Simulation summary

Mn15LiO32 (Fmmm, no. 69) was studied in r²SCAN+U, where its computed energy band gap equals 0.0 eV. Be2BPN4 (Pmn21, no. 31) was studied in r2SCAN meta-GGA, where its magnetic moment equals 0.0 μB per atom. Within HSE06 hybrid DFT, Cu2SiSe3 (Cc, no. 9) is found to have a computed min. direct gap of 1.51 eV, a density of 5.15 g/cm³ and an E_hull (compound itself excluded from the hull) of -23 meV per atom. Measurements on it find a density of 5.15 g/cm³ (β, monoclinic). Within r2SCAN meta-GGA, MgIn2Se4 (magnesium indium selenide) (R-3m, no. 166) is found to have a density of 4.83 g/cm³, an E_hull (compound itself excluded from the hull) of -15 meV per atom and a cohesive energy per atom of 3.30 eV atom⁻¹. IrKBr2F4 (C2/c, no. 15) was studied in r2SCAN meta-GGA, where its current spin polarization along the optimal direction equals 0.0 %, its maximum altermagnetic splitting ΔE_max equals 0.00 eV, its average altermagnetic spin splitting equals 0.000 eV and its altermagnetic (AM) stabilisation energy ΔE = min(E_non-AM) − min(EAM) equals -9.8 meV per magnetic atom. Within r²SCAN+rVV10, Tc3Mo3Nb (P-6m2, no. 187) is found to have a density of 10.23 g/cm³, an E_hull (compound itself excluded from the hull) of 149 meV per atom, a cohesive energy per atom of 6.36 eV atom⁻¹ and a density of states at the Fermi level of 1.00 per eV per atom. Within r2SCAN meta-GGA, MnCr4GeSe8 (F-43m) is found to have a magnetic moment of 1.2 μB per atom. α-EuB3O6 was studied in the free ion's multiplets, where its theoretical free-ion effective moment per f ion at 300 K equals 3.1 μB. SrSe11O23 (Pc) was studied in r²SCAN+rVV10, where its magnetic moment equals 0.0 μB per atom. Within r2SCAN meta-GGA, LiSbS2 (Pnma, no. 62) is found to have an ε_elec from r2SCAN of 7.00. Bi4Pt3Nd3 (I-43d, no. 220) was studied in r2SCAN meta-GGA, where its compression modulus equals 82 GPa. Au2AgSI (P21, no. 4) was studied in r²SCAN+rVV10, where its density equals 8.62 g/cm³, its E_hull (compound itself excluded from the hull) equals 41 meV per atom and its cohesive energy per atom equals 3.16 eV atom⁻¹. D03 Fe3Be (Fm-3m) was studied in r2SCAN meta-GGA, where its ΔEf equals 0.0 eV atom⁻¹. RbMnAlF6 (Imma) was studied in r²SCAN+U, where its ΔEf equals -3.4 eV atom⁻¹. SiHBr3·H2O (P1, no. 1) was studied in r²SCAN+D4, where its average volume per atom equals 21 Å^3/atom. Cu2AsO4Cl (P21/m, no. 11) was studied in r2SCAN meta-GGA, where its average binding energy Eb of Li in the voids of the host lattice equals 3.46 eV atom⁻¹, its relative volume change on filling with lithium equals -1.2 %, its average lithium insertion voltage equals 3.46 V, its ΔE vs. competing phases (Li-filled host) equals 28 meV per atom and its V_avg for Li intercalation equals 3.46 V. WLuBa2O6 (R-3m, no. 166) was studied in r²SCAN+U, where its maximum local magnetic moment equals 0.44 μB and its spontaneous magnetization equals 0.00 T. Within HSE06 hybrid DFT, LaCaLiF6 (P3, no. 143) is found to have a computed min. direct gap of 9.92 eV. TaTi6Zr (P-6m2, no. 187) was studied in r2SCAN meta-GGA, where its density equals 6.41 g/cm³, its E_hull (compound itself excluded from the hull) equals 79 meV per atom, its cohesive energy per atom equals 5.14 eV atom⁻¹ and its density of states at the Fermi level equals 1.30 per eV per atom. Within HSE06 hybrid DFT, LuOF (P4/nmm) is found to have a computed energy band gap of 6.2 eV. Within r²SCAN+U, FeB2O4 (P21/c) is found to have an average volume per atom of 8 Å^3/atom. AlIr2Lu (Fm-3m, no. 225) (no spin) was studied in r2SCAN meta-GGA, where its ΔEf equals -0.9 eV atom⁻¹. RhTcGeAs (P21/m, no. 11) was studied in r2SCAN meta-GGA, where its average volume per atom equals 15 Å^3/atom. Within r2SCAN meta-GGA, Al8Pd4Ce (I4/mmm, no. 139) is found to have an abs((N_↑ − N_↓)/(N_↑ + N_↓)) at EF of 1 %. RhInI6 (R-3, no. 148) was studied in r²SCAN+rVV10, where its average volume per atom equals 34 Å^3/atom. Within GGA-PBE, PtIn (P213) is found to have an average volume per atom of 18 Å^3/atom. K3AsS4 (potassium thioarsenate) (I-43m, no. 217) was studied in HSEsol, where its ΔEf equals -1.0 eV atom⁻¹. Pb5Mg (Cmcm, no. 63) was studied in r2SCAN meta-GGA, where its density equals 9.25 g/cm³, its E_hull (compound itself excluded from the hull) equals 43 meV per atom, its cohesive energy per atom equals 2.63 eV atom⁻¹ and its density of states at the Fermi level equals 0.45 per eV per atom. Within r²SCAN+U, MnCoKF6 (I-4m2, no. 119) is found to have a computed energy band gap of 1.5 eV. Within r2SCAN meta-GGA, RuScBa2O6 (P4/mmm, no. 123) is found to have a magnetic moment of 0.0 μB per atom. Within r²SCAN+rVV10, Be4Si2O9H2 (Imm2, no. 44) is found to have a density of 2.37 g/cm³, an E_hull (compound itself excluded from the hull) of 55 meV per atom and a cohesive energy per atom of 5.92 eV atom⁻¹. Measurements on Be4Si2O9H2 (bertrandite, Cmc21) find a density of 2.6 g/cm³ (298 K). Within r2SCAN meta-GGA, GdNiIr4 (P-6m2) is found to have a magnetic moment of 1.1 μB per atom.